Calculated properties

Calculations on the reaction HfCl4 → HfCl3* + Cl* at a full inhibitor layer of aniline (bound by aniline + OH* → C6H6N* + H2O; 4.2 per nm²) on amorphous HfO2 surface with an OH density of 6.7 nm⁻² (surface cell area 1.19 nm², p = 10 Pa) with transition-state theory on HSE06-D3(BJ)//r²SCAN+rVV10 (remark: not checked against measurements; an unconfirmed saddle; one patch of a glass that a learned potential made; other bonds change too; with estimated vibrations) yield a log10(k/s⁻¹) from the adsorbed state at 250 °C of -5.8. With transition-state theory on ωB97M-V//r²SCAN+rVV10, we obtain for the reaction Hacac → acac* + H* (by O-H scission, opening one of the surface's Si-N bonds; Hacac = acetylacetone (enol)) on amorphous Si3N4 with 4.3 NH2 and 4.3 NH per 100 Å² of surface (surface cell area 1.16 nm², p = 10 Pa) (remark: r2SCAN+rVV10 missed its lab check on sticking probabilities; its edge-sharing tetrahedra may be unusually reactive; one patch of a glass that a learned potential made; the slab has a lower form; with estimated vibrations) a log10(k/s⁻¹) from the adsorbed state at 250 °C of 8.6. Calculations on the reaction O-H* + MoO2Cl2 → O-MoO2Cl* + HCl at a full inhibitor layer of 1,2,4-triazole (bound by triazole + OH* → C2H2N3* + H2O; 3.4 per nm²) on amorphous SiO2 with 4.1 OH per nm² (1.45 nm² cell, gas at 10 Pa) with transition-state theory on optB88-vdW//r²SCAN+rVV10 (remark: not checked against measurements; one patch of a glass that a learned potential made; the slab has a lower form; with estimated vibrations) yield a log10(k/s⁻¹) from the adsorbed state at 400 °C of -5.3. With transition-state theory on HSE06-D3(BJ)//r²SCAN+rVV10, we obtain for the reaction O-H* + AlMe2(OiPr) → O-AlMe(OiPr)* + CH4 (AlMe2(OiPr) = isopropoxodimethylaluminium) at a full inhibitor layer of (dimethylamino)trimethylsilane (bound by SiMe3(NMe2) + H* → SiC3H9* + C2H7N; 2.7 per nm²) on amorphous Al2O3 surface with an OH density of 7.2 nm⁻² (surface cell area 1.11 nm², p = 10 Pa) (remark: not checked against measurements; one patch of a glass that a learned potential made; the slab has a lower form; with estimated vibrations) a log10(k/s⁻¹) from the adsorbed state at 250 °C of 0.3.